First-principles data

Hf5NbC6 (space group C2/m), +2% biaxial strain in the (001) plane, other dimensions held by MACE-MPA-0 (machine-learned potential) -> elastic strain energy 21.03 meV atom⁻¹, average in-plane stress (tensile positive) 12.96 GPa
rhombohedral ordered In₀.₇₅Ga₀.₂₅Se₀.₅S₀.₅ (space group #160), +0.8% biaxial strain in the (0001) plane by MACE-MPA-0+D3(BJ) (machine-learned potential) -> elastic strain energy 1.101 meV atom⁻¹, average in-plane stress (tensile positive) 0.795 GPa
monoclinic As2 Ga6 P3 Sb1 (space group #8), +2% biaxial strain in the (010) plane by MACE-MPA-0+D3(BJ) (machine-learned potential) -> elastic strain energy 7.678 meV atom⁻¹, average in-plane stress (tensile positive) 2.695 GPa
trigonal Cr1 Hf1 Sb2 (space group #164), +2% biaxial strain in the (0001) plane by PET-OMat-S (machine-learned potential) -> elastic strain energy 4.742 meV atom⁻¹, average in-plane stress (tensile positive) 1.792 GPa
orthorhombic ZrCoH₃ (zirconium cobalt trihydride) (space group #63), +1.12% shear strain between [001] and [010] by MACE-MPA-0 (machine-learned potential) -> elastic strain energy 0.218 meV atom⁻¹, τ 0.792 GPa
spinel MnRh₂O₄, -1.2% biaxial strain in the (001) plane by CHGNet 0.3.0 (machine-learned potential) -> elastic strain energy 0.523 meV atom⁻¹, average in-plane stress (tensile positive) -0.617 GPa
wurtzite GaN (space group P63mc), -3% biaxial strain in the (11-20) plane by PBE+D3(BJ) -> elastic strain energy 24.94 meV atom⁻¹, average in-plane stress (tensile positive) -11.32 GPa
lonsdaleite germanium, -0.8% biaxial strain in the (10-10) plane by optB86b-vdW -> elastic strain energy 1.442 meV atom⁻¹, average in-plane stress (tensile positive) -1.195 GPa